Calculated properties

compound; system; functional; remark; transition-state energy relative to the adsorbed reactant [eV]; transition-state level on the energy profile, with the gas-phase reactant as zero [eV]
the reaction C2H4* → CH2CH* + H* on Ir(100); -; r²SCAN+rVV10//rev-vdW-DF2; the same calculation in rev-vdW-DF2 missed its lab check; 0.18; -1.74
surface reaction CH3CH(CH3)OH* → CH3C(CH3)OH* + H* over Mo(110) in the presence of 2.3 adsorbed acac groups per nm²; 1.75 nm² cell, acac: acetylacetonate; optB88-vdW//rev-vdW-DF2; "the same calculation in rev-vdW-DF2 missed its lab check on clean surfaces' barriers; the layer has a lower arrangement that the search missed; the barrier may be too high, as the path starts above the reactants' lowest state"; 1.46; 0.80